Computed values

Crystal & System & Method & Remark & Migration barrier of the Mo_Ru–V_Ru complex in the [2$\bar{1}$$\bar{1}$0] direction [eV] & Migration barrier of the Mo_Ru–V_Ru complex in the [01$\bar{1}$0] direction [eV] \\
\hline
Mo diffusion along the coincidence interface of Ru(0001) with Ti-terminated TiN(111) & domain-matched at 16:13 surface unit cells, 13.9° twist, TiN carrying strains of 0.3% and 0.3% & RPBE & the same calculation in r2SCAN missed its lab check; an idealized interface & 2.38 & 2.38 \\